Computed values

compound, system, functional, remark, result
Ga vacancy near the interface of an Al2SiO5 layer on a GaN(0001) substrate, "0.8 Å deep in GaN from interface 1, the Ga-polar (0001) face of GaN in contact with Al2SiO5, coordinated by 3 N and 1 O", HISS, one site in one model; a metastable level in HSE06; a broken-symmetry spin state; the same calculation in HSE06 missed its lab check, thermodynamic charge-state transition energy (+1/0) from the valence band top of GaN 1.31 eV; thermodynamic charge-state transition energy (0/-1) from the valence band top of GaN 1.84 eV
an N dangling bond (backed by three Ga) with S in place of the N near the interface of Si3N4 on the polar faces of GaN, "1.0 Å into the GaN from interface 2, the N face, (000-1), of GaN against Si3N4", TASK, one site in one model; a metastable level in HSE06; the carrier is trapped on other atoms nearby; the same calculation in HSE06 missed its lab check, thermodynamic charge-state transition energy (+1/0) from the valence band top of GaN 0.43 eV
H interstitial near the SiO2/GaN(1-100) interface, "site in a-SiO2 at 3.3 Å from interface no. 1, bound to 1 O in the +1 state and to 1 Si in the -1 state", HISS, one site in one model; one charge is only metastable; its depth differs with its charge; the same calculation in HSE06 missed its lab check, thermodynamic charge-state transition energy (+1/0) from the valence band top of GaN 5.11 eV